With LAK on r2SCAN geometries, we obtain for Mg-substituted cubic BN (F-43m) ([Mg] = 5.3×10²¹ cm⁻³, 6.25% of B sites) (periodically repeated neutral dopants, lattice constants fixed at the undoped r2SCAN values, no SOC) (remark: not checked against measurements) a hole Fermi energy E_v − E_F of the undoped host at equal hole density in the rigid-band approximation of 0.515 eV and a Fermi-level density of states N(E_F) for the same number of holes in rigid host bands of 1.6e+22 per eV per cm³.